PET-OMat-S (machine-learned potential) gives the (10-11) surface of Al4NiRh2 (space group R-3m, #166) (film thickness 14.1 Å) a γ_surf of 1.83 J m-2. HSE06 predicts that the (110) surface of CrIr2Zn (space group P4/mmm) (9.6 Å film) (remark: doubtful: it includes the strain energy of another functional's geometry) has a γ_surf of 2.57 J m-2. HSE06 predicts that the (100) surface of LaPtGa3 (space group I4mm) (10.8 Å film) (remark: doubtful: it includes the strain energy of another functional's geometry) has a γ_surf of 1.22 J m-2. PBEsol gives the (001) surface of CaLa4N4 (space group I4/m) (10.5 Å film) a γ_surf of 0.51 J m-2. r²SCAN predicts that the (11-20) surface of MgSc2Hf (space group R-3m) (11.1 Å film) has a γ_surf of 1.38 J m-2. r²SCAN predicts that the (110) surface of Al2NiPt (space group Fm-3m, #225) (film thickness 8.4 Å) has a γ_surf of 1.40 J m-2. r2SCAN+rVV10 predicts that the (010) surface of NiPt5Ge3 (space group Amm2, #38) (film thickness 17.3 Å) has a γ_surf of 1.64 J m-2. PBEsol gives the (110) surface of Zr4RuRh (space group P4/mmm) (6.9 Å film) a γ_surf of 1.92 J m-2.